First-principles data

Ir(111) slab with a CN adsorbate layer, A = 1.03 nm²; r2SCAN+rVV10//rev-vdW-DF2; mean formation energy per adsorbate at 1.0 per nm², referenced to CH₄(g), NH₃(g) and H₂(g): 2.55 eV; mean formation energy per adsorbate at 1.9 per nm², referenced to CH₄(g), NH₃(g) and H₂(g): 2.56 eV; mean formation energy per adsorbate at 3.9 per nm², referenced to CH₄(g), NH₃(g) and H₂(g): 2.61 eV; mean formation energy per adsorbate at 5.8 per nm², referenced to CH₄(g), NH₃(g) and H₂(g): 2.66 eV; mean formation energy per adsorbate at 6.8 per nm², referenced to CH₄(g), NH₃(g) and H₂(g): 2.74 eV; mean formation energy per adsorbate at 7.8 per nm², referenced to CH₄(g), NH₃(g) and H₂(g): 2.84 eV
B adlayer on the Mo(111) surface, A = 1.2 nm²; RPBE//rev-vdW-DF2 (remark: lies above a mixture of thinner and denser layers in rev-vdW-DF2); E_form per adsorbate (mean, 3.3 nm⁻², reference states BH₃(g), H₂(g)): -1.55 eV; E_form per adsorbate (mean, 4.2 nm⁻², reference states BH₃(g), H₂(g)): -1.55 eV; E_form per adsorbate (mean, 5.8 nm⁻², reference states BH₃(g), H₂(g)): -1.48 eV
an adlayer of atomic H on Si-terminated hexagonal MoSi2(10-11), 1.07 nm² cell; r2SCAN+rVV10//rev-vdW-DF2 (remark: not checked against measurements); mean formation energy per adsorbate at 16.9 per nm², against H₂(g): -0.28 eV; mean formation energy per adsorbate at 20.6 per nm², against H₂(g): -0.18 eV
Pt(111) slab with a CH₂CHCH₂ adsorbate layer, A = 1.29 nm²; rev-vdW-DF2; E_form per adsorbate (mean, 5.4 nm⁻², reference states CH₄(g), H₂(g)): 2.47 eV; E_form per adsorbate (mean, 6.2 nm⁻², reference states CH₄(g), H₂(g)): 2.80 eV
adlayer of NiCp on Si-terminated NiSi2(111), A = 1.54 nm²; rev-vdW-DF2 (remark: not checked against measurements; the surface itself rearranges; at best metastable in rev-vdW-DF2); average formation energy per adsorbate at a coverage of 5.2 nm⁻², relative to bulk Ni and gas-phase CH₄ and H₂: 5.84 eV
an adlayer of acac on Rh(211), 1.07 nm² cell, acac: acetylacetonate; optB88-vdW//rev-vdW-DF2 (remark: not checked against measurements; a forced packing, past saturation); mean formation energy per adsorbate at 5.6 per nm², referenced to CH₄(g), H₂O(g) and H₂(g): 5.53 eV
an adlayer of CH3C on Si-terminated C49-TiSi2(021) (axes a < c < b), 1.36 nm² cell; optB88-vdW//rev-vdW-DF2 (remark: not checked against measurements; the surface itself rearranges); E_form per adsorbate (mean, 8.8 nm⁻², reference states CH₄(g), H₂(g)): 2.25 eV; E_form per adsorbate (mean, 11.1 nm⁻², reference states CH₄(g), H₂(g)): 2.60 eV
adlayer of RuCp on Ru(0001), A = 1.59 nm²; RPBE//rev-vdW-DF2 (remark: not checked against measurements); average formation energy per adsorbate at a coverage of 4.4 nm⁻², relative to bulk Ru and gas-phase CH₄ and H₂: 7.04 eV
atomic O adlayer on Al/Rh-terminated RhAl(110), A = 1.01 nm²; optB88-vdW//rev-vdW-DF2 (remark: not checked against measurements; the surface itself rearranges; at best metastable in rev-vdW-DF2; lies above a mixture of thinner and denser layers in rev-vdW-DF2; may be far too high, as forms that rebuild the surface were set aside); mean formation energy per adsorbate at 13.8 per nm², against O₂(g): -2.73 eV
layer of H adatoms on NiSi(010) with Ni/Si termination (lattice constants b < a < c), A = 1.16 nm²; r2SCAN+rVV10//rev-vdW-DF2 (remark: not checked against measurements; the surface itself rearranges; at best metastable in rev-vdW-DF2; may be far too high, as forms that rebuild the surface were set aside); mean formation energy per adsorbate at 20.8 per nm², against H₂(g): -0.15 eV
an adlayer of atomic I on Al-terminated Al3Ti(110), 1.4 nm² cell; rev-vdW-DF2 (remark: not checked against measurements; the surface itself rearranges); mean formation energy per adsorbate at 8.6 per nm², against I2(g): -1.21 eV
atomic H adlayer on Si-terminated Mo₃Si(110), A = 1.35 nm²; RPBE//rev-vdW-DF2 (remark: not checked against measurements); mean formation energy per adsorbate at 0.7 per nm², against H₂(g): 0.02 eV; mean formation energy per adsorbate at 14.8 per nm², against H₂(g): -0.01 eV; mean formation energy per adsorbate at 17.7 per nm², against H₂(g): -0.02 eV
Ni(111) slab with a HCOO adsorbate layer, A = 0.85 nm²; rev-vdW-DF2 (remark: not checked against measurements; a forced packing, past saturation); mean formation energy per adsorbate at 10.6 per nm², referenced to H₂O(g), CH₄(g) and H₂(g): 1.94 eV
an adlayer of Cp on Si-terminated NbSi2(10-12), 1.53 nm² cell; rev-vdW-DF2 (remark: not checked against measurements); E_form per adsorbate (mean, 0.7 nm⁻², reference states CH₄(g), H₂(g)): 5.09 eV; E_form per adsorbate (mean, 1.3 nm⁻², reference states CH₄(g), H₂(g)): 5.16 eV; E_form per adsorbate (mean, 2.0 nm⁻², reference states CH₄(g), H₂(g)): 5.26 eV; E_form per adsorbate (mean, 2.6 nm⁻², reference states CH₄(g), H₂(g)): 5.35 eV; E_form per adsorbate (mean, 3.3 nm⁻², reference states CH₄(g), H₂(g)): 5.42 eV; E_form per adsorbate (mean, 3.9 nm⁻², reference states CH₄(g), H₂(g)): 5.54 eV
C adlayer on the Al-terminated θ-CuAl₂(001) surface, A = 1.46 nm²; r2SCAN+rVV10//rev-vdW-DF2 (remark: not checked against measurements); E_form per adsorbate (mean, 0.7 nm⁻², reference states CH₄(g), H₂(g)): 2.20 eV
an adlayer of acac on Si-terminated CoSi2(111), 1.12 nm² cell, acac: acetylacetonate; optB88-vdW//rev-vdW-DF2 (remark: not checked against measurements); mean formation energy per adsorbate at 0.9 per nm², referenced to CH₄(g), H₂O(g) and H₂(g): 4.09 eV; mean formation energy per adsorbate at 1.8 per nm², referenced to CH₄(g), H₂O(g) and H₂(g): 4.06 eV; mean formation energy per adsorbate at 2.7 per nm², referenced to CH₄(g), H₂O(g) and H₂(g): 4.11 eV
adlayer of MeCp on Si-terminated ZrSi2(021) (axes c < a < b), A = 1.53 nm²; rev-vdW-DF2 (remark: not checked against measurements); E_form per adsorbate (mean, 0.7 nm⁻², reference states CH₄(g), H₂(g)): 5.38 eV; E_form per adsorbate (mean, 1.3 nm⁻², reference states CH₄(g), H₂(g)): 5.39 eV; E_form per adsorbate (mean, 2.0 nm⁻², reference states CH₄(g), H₂(g)): 5.56 eV; E_form per adsorbate (mean, 2.6 nm⁻², reference states CH₄(g), H₂(g)): 5.70 eV; E_form per adsorbate (mean, 3.3 nm⁻², reference states CH₄(g), H₂(g)): 5.78 eV; E_form per adsorbate (mean, 3.9 nm⁻², reference states CH₄(g), H₂(g)): 5.99 eV
adlayer of atomic F on Al-terminated γ-TiAl(110), A = 1.37 nm²; optB88-vdW//rev-vdW-DF2 (remark: not checked against measurements; the surface itself rearranges; at best metastable in rev-vdW-DF2; lies above a mixture of thinner and denser layers in rev-vdW-DF2; may be far too high, as forms that rebuild the surface were set aside); mean formation energy per adsorbate at 21.2 per nm², against F₂(g): -4.52 eV
atomic Ta adlayer on Si-terminated TaSi₂(10-12), A = 1.53 nm²; RPBE//rev-vdW-DF2 (remark: not checked against measurements; at best metastable in rev-vdW-DF2; lies above a mixture of thinner and denser layers in rev-vdW-DF2; may be far too high, as forms that rebuild the surface were set aside); average formation energy per adsorbate at a coverage of 7.9 nm⁻², relative to bulk Ta: 0.46 eV